At the r²SCAN+DMFT at 600 K with a fixed double counting level, Fe4Mn3 (space group I4/mmm) shows a T_vis of a 10 nm metal film from DMFT of 18 %, a paramagnetic gap from the DMFT optics calculation of 0.0 eV, a DMFT optical spectral weight below 0.5 eV relative to band theory of 56 %, an α_DMFT(λ = 5000 nm) of 33.2 per μm, a DMFT reflectance at 5000 nm of 86 % and a solar absorptance αs of a planar surface (DMFT) of 30.4 %.